First-principles data

ωB97M-V//r2SCAN+rVV10 gives the reaction O-[C4H12NSi]* + HfI4 → O-HfI3* + [C4H12NSi]I at a full inhibitor layer of bis(dimethylamino)dimethylsilane (bound by SiMe2(NMe2)2 + H* → SiC4H12N* + C2H7N; 2.1 per nm²), less one molecule per cell, on amorphous SiO2 with 4.1 OH/nm² (1.45 nm² cell) (remark: not checked against measurements; one patch of a glass that a learned potential made; the reference layer relaxed to a lower form; the slab has a lower form) a saddle-point energy relative to the isolated reactants of 0.54 eV, an Ea from the adsorbed state of 1.75 eV, a ΔE_rxn (separated reactants → adsorbed products) of -0.44 eV and a ΔE_rxn (separated reactants → separated products) of 0.29 eV.